Calculated properties

Within r2SCAN+rVV10, C6H13O3P in P21/m is found to have a mean Bader charge (C) of -0.09 e, a mean Bader charge (H) of 0.11 e, a mean Bader charge (P) of 3.63 e and a mean Bader charge (O) of -1.49 e.

Within HSE, Rb2KInF6 in I4/m is found to have a computed least direct gap of 7.81 eV and a computed band gap with spin-orbit coupling of 7.63 eV.

Within r²SCAN, HfTi4Ir5 in P4/mmm is found to have a states at Fermi level with spin-orbit coupling of 0.74 per eV per atom and a cohesive energy with spin-orbit coupling of 6.59 eV/atom.

Mg4Pd2In in P63/mmc was studied in r²SCAN, where its plasma frequency equals 5.91 eV, its rms Fermi velocity equals 8.79 ×10⁵ m/s, its resistivity times mean free path equals 12.9 ×10⁻¹⁶ Ω m², its lowest plasma frequency equals 5.00 eV, its highest plasma frequency equals 6.31 eV and its resistivity times mean free path along best axis equals 11.5 ×10⁻¹⁶ Ω m².

Rb2Y2Te3Se in P3m1 was studied in r2SCAN+rVV10, where its energy above hull equals 14 meV/atom, its cohesive energy equals 4.31 eV/atom, its density equals 4.81 g/cm³ and its formation energy with spin-orbit coupling equals -1.735 eV/atom.

Tl2ZnNiF6 in P4/mmm was studied in r2SCAN+U, where its formation energy equals -2.3 eV/atom.

Within r²SCAN, La3Ge in Pnma is found to have an electrons per atom (filled shells, Ge 4p) of 3.0 and a band centre from the Fermi level (filled shells, Ge 4p) of -1.80 eV.

Within r2SCAN+U, RbK2Cu2F7 in I4/mmm is found to have a net magnetic moment of 0.0 μB/atom.

Within r2SCAN+rVV10, Rb3LaCe2S6 in C2/m is found to have an energy above hull of 0.0 meV/atom, a cohesive energy of 4.97 eV/atom and a density of 4.02 g/cm³.

Within r2SCAN+U, KU2(PO4)3 in R-3c is found to have a bulk modulus of 78 GPa.

The 119Sn Mössbauer spectrum of Sn4SbTeSe2 in P2/m was studied in r2SCAN+rVV10, where its mean isomer shift against CaSnO3 or SnO2 equals 3.24 mm/s.

YPtGeSi in Cmcm was studied in r²SCAN, where its elastic constant (C11) equals 165 GPa, its elastic constant (C12) equals 102 GPa, its elastic constant (C13) equals 67.7 GPa, its elastic constant (C22) equals 197 GPa, its elastic constant (C23) equals 117 GPa and its elastic constant (C33) equals 197 GPa.

Cs2Cu2ZrSe4 in C222 was studied in r2SCAN+rVV10, where its volume equals 28 Å³/atom.

C30H22N2S6 in P-1 was studied in r2SCAN+rVV10 shifted to the HSE06 gap, where its computed onset above band gap equals 0.01 eV, its onset of direct absorption at 10 per μm equals 1.63 eV, its direct absorption at 589 nm equals 3.9 per μm and its efficiency of an ideal solar cell 0.5 μm thick by direct absorption equals 14.8 %.

Sr3CaPd2 in C2/m was studied in r2SCAN+rVV10, where its field gradient Vzz (Ca) equals -1.69 ×10²¹ V/m², its field gradient's asymmetry (Ca) equals 0.88, its quadrupole coupling size (Ca) equals 1.67 MHz and its highest NQR line (Ca) equals 0.327 MHz.

Within r2SCAN+U+rVV10, K3CoCl5 in I4/mcm is found to have an energy above hull of 4 meV/atom and a density of 2.45 g/cm³.

Within r²SCAN, Sr2Ag12Zn5 in R-3m is found to have a bulk modulus of 79 GPa.

Within r²SCAN, ZrRhPdGa in F-43m is found to have a permittivity at 633 nm (ε1) of 6.3 and a permittivity at 633 nm (ε2) of 11.

Within r²SCAN, V3W in Immm is found to have a states at the Fermi level per eV per atom of its element (V 3d) of 1.32 and a states at the Fermi level per eV per atom of its element (W 5d) of 0.48.

Within r²SCAN, Ca2Ni3 in Immm is found to have a nearest neighbours (Ni–Ni) of 2.39 Å and a nearest neighbours (Ca–Ni) of 2.93 Å.

La2Co2SnSi in P4mm was studied in r²SCAN, where its states at Fermi level with spin-orbit coupling equals 0.55 per eV per atom.

Zn2GaAl8 in C2/m was studied in r²SCAN, where its interband ε2 (3 eV) equals 7.5 and its interband ε2 (5 eV) equals 1.3.

CaHo2S4 in Pnma was studied in r²SCAN, where its electron density of states mass equals 0.57 m_e, its effective density of conduction states at 300 K equals 1.1e+19 per cm³, its distance to the next conduction band equals 0.25 eV, its hole mass equals 0.81 m_e, its hole density of states mass equals 1.3 m_e and its effective density of valence states at 300 K equals 3.8e+19 per cm³.

Within r2SCAN shifted to the HSE06 gap + SOC, CsBi in P21/c is found to have a refractive index at long wavelengths of 3.40, an electronic permittivity of 11.6, a refractive index at 589 nm of 2.32, a birefringence at long wavelengths of 1.285, a birefringence at 589 nm of 0.902 and an onset of direct absorption at 1 per μm of 0.64 eV.